Computed values

Task: estimate the HISS result for interstitial H adjacent to B at the Si position in alpha-quartz silicon dioxide (M_tot = 1 μ_B at q = -1, M_tot = 0 μ_B at q = -2) (remark: one charge is never the lowest (negative U); it has rearranged away from the named sites; the pair isn't bound at some charges; one vibration describes it poorly; such barriers missed their lab check, and real ones can be far lower).
Answer: classical electron-capture energy barrier from the crossing of the configuration-coordinate curves, initial charge -1 0.02 eV, nonradiative electron capture barrier in the Marcus approximation, charge state -1 before capture 0.01 eV and nonradiative hole capture barrier in the Marcus approximation, charge state -2 before capture 0.99 eV

Q: What does a collision-limit estimate on r2SCAN-D4//PBE0-D3(BJ) with Lindemann falloff give for the gas-phase reaction BHCl2 → BCl2 + H (remark: not checked against measurements)?
A: The log10(k_max / s⁻¹) at 300 °C in 100 Pa N2, with k_max an upper bound on the rate constant is -25.1.

Task: estimate the transition-state theory on r2SCAN+rVV10 result for the reaction HfCp2Me2 → Hf(C5H5)2Me* + Me* (with one of the surface's OH pulled off it and onto the Hf in the product's settled form, so that the unit has no bond to the surface; HfCp2Me2 = bis(cyclopentadienyl)dimethylhafnium) on Cu2O(100) with 5.6 bridging OH per nm² (a model of copper's native oxide) (1.43 nm² cell, gas at 10 Pa) (remark: this method missed its lab check on sticking probabilities; a product has no bond to the surface, and might desorb; the product can fall back, so it assumes a further step that takes 1 s; with estimated vibrations).
Answer: lg(r_net / s⁻¹) per site, competing pathways excluded, T = 150 °C -1.3, lg(r_net / s⁻¹) per site, competing pathways excluded, T = 250 °C -1.5, lg(r_net / s⁻¹) per site, competing pathways excluded, T = 350 °C -1.7 and lg(r_net / s⁻¹) per site, competing pathways excluded, T = 450 °C -2.6

Task: estimate the LAK on r2SCAN geometries result for a Zn atom (neighbours O at 2.02, 2.06, 2.07 and 2.12 Å; H at 1.72 Å; nearest metal Zn at 2.82 Å; 1.72 Å from the defect) at an O vacancy holding one H (charge +1; as H on metal; the missing O was bonded to 2 Ga and 1 Zn; nearest metals Ga at 1.8 Å, Ga at 2.0 Å, Zn at 2.7 Å, Zn at 2.9 Å and Zn at 3.2 Å) in amorphous InGaZnO4 (cooled at 3 K/ps) (remark: such values missed their lab check; a learned potential made the glass).
Answer: ⁶⁷Zn NQCC (C_Q) 17.9 MHz and asymmetry η_Q of the quadrupole coupling tensor 0.25

Task: estimate the r2SCAN result for a Zn atom (bonded to 4 O; 2.36 Å from the defect) at interstitial H (charge -1; as a hydroxyl; nearest metals Zn at 2.4 Å, Zn at 2.4 Å, In at 2.7 Å, In at 2.7 Å and Ga at 2.7 Å) in amorphous mixed oxide of indium, gallium and zinc in the atomic proportions 5:1:3 (remark: such values missed their lab check; a learned potential made the glass; it may ionize in a larger cell; metals trap two of the electrons, and in HSE06 such forms are almost never as stable as charge +1).
Answer: ⁶⁷Zn NQCC (C_Q) -25.3 MHz and asymmetry η_Q of the quadrupole coupling tensor 0.65

Task: estimate the rev-vdW-DF2 result for an adlayer of CN on Ni-terminated δ-Ni2Si(100) (axes b < a < c) (1.05 nm² cell).
Answer: work function at an adsorbate density of 1.0 nm⁻² 5.44 eV, mean Bader charge per adsorbate at 1.0 per nm² -0.62 e, work function at an adsorbate density of 1.9 nm⁻² 5.90 eV, mean Bader charge per adsorbate at 1.9 per nm² -0.60 e, work function at an adsorbate density of 2.9 nm⁻² 6.12 eV and mean Bader charge per adsorbate at 2.9 per nm² -0.58 e

Q: What does r2SCAN + T-matrix and Boltzmann transport give for Fe on Zn's site in wurtzite ZnO (P63mc) (charge +1, 5 unpaired electrons, no free-carrier scattering, averaged over directions) (remark: this method missed its lab check on dopants that give free carriers; the defect's scattering is probably a little low; leaves out scattering by the defect's spin or reorientation)?
A: The critical defect density n_c for a 10% loss of lattice thermal conductivity (LTC) at room temperature is 1.4e+20 cm⁻³.

Task: estimate the r2SCAN on r2SCAN+rVV10 geometries result for the Mg_Al–Hf_Al defect pair at the (10-10) 180° domain wall in wurtzite AlN (zigzag-type inversion domain wall (IDB*), charge 0, defect occupying (0.333, 0.667, 0) and (-0.667, -0.333, 0) of the non-polar reference cell, one per 93 Å² of wall) (remark: not checked against measurements).
Answer: defect–domain-wall binding energy (positive = attractive) 0.060 eV and absolute domain-to-domain energy difference of the defect 0.000 eV